Calculations on a Si dangling bond (backed by two Ge and one O) with added OH near the interface of HfO2/SiO2 on Si0.75Ge0.25(001) strained to Si (0.4 Å into the Si$_{0.75}$Ge$_{0.25}$ from interface 4, lower (001) face of Si$_{0.75}$Ge$_{0.25}$ against SiO$_2$) with HISS (remark: one site in one model; the site was built around H, so may be tight; a lower structure may be missing; not checked against measurements) yield a free-radical OH binding energy (positive for binding), total charge 0 unchanged of 5.29 eV, a binding energy (positive if bound) relative to a free OH radical (Fermi level at the VBM of Si0.75Ge0.25) of 5.22 eV, a binding energy (positive if bound) relative to a free OH radical (Fermi level at mid-gap of Si0.75Ge0.25) of 5.29 eV and a binding energy (positive if bound) relative to a free OH radical (Fermi level at the CBM of Si0.75Ge0.25) of 5.16 eV.
Calculations on a Si dangling bond (backed by three O) with added OH near the interface of SiO2 on Si(110) (4.3 Å into the amorphous SiO2 from interface 2) with r2SCAN meta-GGA (remark: one site in one model; the site was built around H, so may be tight; a lower structure may be missing; not checked against measurements) yield a free-radical OH binding energy (positive for binding), total charge 0 unchanged of 6.02 eV, a binding energy (positive if bound) relative to a free OH radical (Fermi level at the VBM of Si) of 5.48 eV, a binding energy (positive if bound) relative to a free OH radical (Fermi level at mid-gap of Si) of 5.86 eV and a binding energy (positive if bound) relative to a free OH radical (Fermi level at the CBM of Si) of 6.02 eV.
With HISS, we obtain for a Si dangling bond (backed by two N and one O) with added OH near the interface of Si2N2O on Si(001) (3.5 Å deep in a-Si$_2$N$_2$O, measured from interface 1) (remark: one site in one model; the site was built around H, so may be tight; a lower structure may be missing; not checked against measurements) a free-radical OH binding energy (positive for binding), total charge 0 unchanged of 5.67 eV, a binding energy (positive if bound) relative to a free OH radical (Fermi level at the VBM of Si) of 5.67 eV, a binding energy (positive if bound) relative to a free OH radical (Fermi level at mid-gap of Si) of 5.67 eV and a binding energy (positive if bound) relative to a free OH radical (Fermi level at the CBM of Si) of 5.67 eV.
Calculations on an As dangling bond (backed by one As, one Ga and one In) with added OH near the interface of Al2O3 on As-terminated In0.5Ga0.5As(001) (0.9 Å into the In0.5Ga0.5As from interface 1, the upper As-terminated (001) face of In0.5Ga0.5As against Al2O3) with HISS (remark: one site in one model; the site was built around H, so may be tight; a lower structure may be missing; the passivant doesn't stay bonded at the defect; the defect moves or rebonds away from this site; not checked against measurements) yield a free-radical OH binding energy (positive for binding), total charge -1 unchanged of 3.91 eV, a binding energy (positive if bound) relative to a free OH radical (Fermi level at mid-gap of In0.5Ga0.5As) of 3.91 eV and a binding energy (positive if bound) relative to a free OH radical (Fermi level at the CBM of In0.5Ga0.5As) of 4.07 eV.
Calculations on a Si dangling bond (backed by three Si) with added OH near the interface of Al2O3 on Si(001) (at a depth of 0.9 Å in Si, measured from interface 1 between its upper (001) face and Al$_2$O$_3$) with HISS (remark: one site in one model; the site was built around H, so may be tight; a lower structure may be missing; the passivant also bonds to other atoms; not checked against measurements) yield a free-radical OH binding energy (positive for binding), total charge 0 unchanged of 4.64 eV, a binding energy (positive if bound) relative to a free OH radical (Fermi level at the VBM of Si) of 4.47 eV, a binding energy (positive if bound) relative to a free OH radical (Fermi level at mid-gap of Si) of 4.64 eV and a binding energy (positive if bound) relative to a free OH radical (Fermi level at the CBM of Si) of 4.10 eV.
Calculations on a Ga dangling bond (backed by three N) with added OH near the interface of Al2SiO5 on GaN(0001) (0.8 Å inside GaN from interface 1, Al$_2$SiO$_5$/GaN on the (0001) Ga face) with HISS (remark: one site in one model; the site was built around H, so may be tight; a lower structure may be missing; the passivant also bonds to other atoms; not checked against measurements) yield a free-radical OH binding energy (positive for binding), total charge 0 unchanged of 4.31 eV, a binding energy (positive if bound) relative to a free OH radical (Fermi level at the VBM of GaN) of 0.90 eV, a binding energy (positive if bound) relative to a free OH radical (Fermi level at mid-gap of GaN) of 2.93 eV and a binding energy (positive if bound) relative to a free OH radical (Fermi level at the CBM of GaN) of 4.31 eV.
With HISS, we obtain for a Ga dangling bond (backed by three N) with added OH near the interface of SiO2 on the polar faces of GaN (0.7 Å into the GaN from interface 1, the Ga face, (0001), of GaN against SiO2) (remark: one site in one model; the site was built around H, so may be tight; a lower structure may be missing; the passivant also bonds to other atoms; not checked against measurements) a free-radical OH binding energy (positive for binding), total charge 0 unchanged of 4.66 eV and a binding energy (positive if bound) relative to a free OH radical (Fermi level at the CBM of GaN) of 4.66 eV.
Calculations on a Ge dangling bond (backed by two Ge and one O) with added OH near the interface of HfO2 on Ge(001) (at a depth of 0.3 Å in Ge, measured from interface 2 between its lower (001) face and HfO$_2$) with HISS (remark: one site in one model; the site was built around H, so may be tight; a lower structure may be missing; the passivant also bonds to other atoms; includes a wider rearrangement of the stack; not checked against measurements) yield a free-radical OH binding energy (positive for binding), total charge 0 unchanged of 4.09 eV, a binding energy (positive if bound) relative to a free OH radical (Fermi level at the VBM of Ge) of 4.09 eV, a binding energy (positive if bound) relative to a free OH radical (Fermi level at mid-gap of Ge) of 3.90 eV and a binding energy (positive if bound) relative to a free OH radical (Fermi level at the CBM of Ge) of 3.43 eV.
With HSE06 hybrid DFT, we obtain for a Si dangling bond (backed by two Si and one O) with added OH near the interface of HfO2 on Si(001) (at a depth of 0.5 Å in Si, measured from interface 1 between its upper (001) face and HfO$_2$) (remark: one site in one model; the site was built around H, so may be tight; a lower structure may be missing; not checked against measurements) a free-radical OH binding energy (positive for binding), total charge 0 unchanged of 5.17 eV, a binding energy (positive if bound) relative to a free OH radical (Fermi level at the VBM of Si) of 4.88 eV, a binding energy (positive if bound) relative to a free OH radical (Fermi level at mid-gap of Si) of 5.17 eV and a binding energy (positive if bound) relative to a free OH radical (Fermi level at the CBM of Si) of 5.07 eV.
Calculations on a C dangling bond (backed by three Si) with added OH near the interface of SiO2 on the polar faces of 4H-SiC (depth 0.9 Å in the 4H-SiC, SiO$_2$ on C-face (000$\bar{1}$), interface 2) with r2SCAN meta-GGA (remark: one site in one model; the site was built around H, so may be tight; a lower structure may be missing; not checked against measurements) yield a free-radical OH binding energy (positive for binding), total charge 0 unchanged of 3.24 eV, a binding energy (positive if bound) relative to a free OH radical (Fermi level at the VBM of 4H-SiC) of 3.24 eV, a binding energy (positive if bound) relative to a free OH radical (Fermi level at mid-gap of 4H-SiC) of 3.24 eV and a binding energy (positive if bound) relative to a free OH radical (Fermi level at the CBM of 4H-SiC) of 2.08 eV.